DFT results

1. InGaZnO₄ (amorphous), O atom (bonded to 2 In and 1 Ga; 2.10 Å from the defect) at interstitial H (charge -1; as a hydroxyl; nearest metals Ga at 2.7 Å, In at 2.8 Å, In at 2.8 Å, Zn at 2.9 Å and In at 2.9 Å): HSE06 on r2SCAN geometries (remark: such values missed their lab check; a learned potential made the glass; it may ionize in a larger cell; metals trap two of the electrons, and in HSE06 such forms are almost never as stable as charge +1) quadrupole coupling C_Q of ¹⁷O 5.15 MHz